{"formula": "bare Pd(111)", "case": "Ga atom (in CH3Ga; bonded to C, and to 3 Pd of the surface) of reacted GaMe3 (split into CH3Ga (on Pd) and 2 × CH3 (on Pd)), coverage 0.95 per nm²", "xc": "PBEsol ΔSCF on r2SCAN+rVV10 geometries", "remark": "not checked against measurements; other products may be lower", "core-level Ga 2p3/2 binding-energy shift (relative to Ga bonded to 3 C in gaseous GaMe3, after adding the adsorbate-free surface's work function) [eV]": -1.48}
{"formula": "bare hexagonal La2O3(0001)", "case": "C atom (bonded to O and 2 C, and to O of the surface) of intact adsorbed hexafluoroacetylacetone (enol), coverage 0.83 per nm²", "xc": "r2SCAN+rVV10", "bond length C-O [Å]": 1.42, "shortest bond length C-C [Å]": 1.51, "longest bond length C-C [Å]": 1.54, "bond length C-O (to the surface) [Å]": 1.40, "height above the adsorbate-free surface's top heavy atom [Å]": 1.7}